Computed values

According to r2SCAN, IrMo7 (space group I4/mmm) has a density of electronic states g(E) within roughly 0.2 eV on either side of the Fermi level of 0.962 states/eV per atom.
At the vdW-DF3-opt2 level, ScZrW4 (space group F-43m) (-2.25% biaxial strain in the (111) plane, other dimensions held) shows a density of electronic states g(E) within roughly 0.2 eV on either side of the Fermi level of 0.640 states/eV per atom, a ΔE vs. the undeformed cell of 28.90 meV/atom and an average in-plane stress (σxx + σyy)/2 (tensile > 0) of -11.82 GPa.
According to r2SCAN, GaLa3Sn2 (space group P-3m1) has a density of electronic states g(E) within roughly 0.2 eV on either side of the Fermi level of 0.750 states/eV per atom.
At the HISS level, GePd3 (space group Pm-3m) (constrained to the Pd3Sn lattice) shows a density of electronic states g(E) within roughly 0.2 eV on either side of the Fermi level of 0.229 states/eV per atom and a Fermi-surface average of vF of 3.337 10⁵ m/s.
At the HSE06+D3(BJ) level, VMoSe3Te (space group P3m1) (on the lattice of TaMoSe3Te) shows a density of electronic states g(E) within roughly 0.2 eV on either side of the Fermi level of 0.100 states/eV per atom, a spin polarisation of the electronic states near the Fermi level of 44.34 % and a maximum atom-resolved spin moment of 1.290 μ_B.
At the r2SCAN level, Ti2IrAl3 (space group R-3m) shows a density of electronic states g(E) within roughly 0.2 eV on either side of the Fermi level of 0.653 states/eV per atom.
At the r2SCAN level, Zr2VFe3 (space group R-3m) (remark: doubtful) shows a density of electronic states g(E) within roughly 0.2 eV on either side of the Fermi level of 0.750 states/eV per atom, a spin polarisation of the electronic states near the Fermi level of 24.65 % and a maximum atom-resolved spin moment of 2.446 μ_B.
According to HSE06, CSi5Sn2 (space group P-42m) has a density of electronic states g(E) within roughly 0.2 eV on either side of the Fermi level of 0.107 states/eV per atom, a Hill shear modulus of 52.96 GPa, an aggregate Young's modulus Y (VRH) of 133.3 GPa, a C11 of 140.7 GPa, a C12 of 67.47 GPa and a C13 of 63.84 GPa.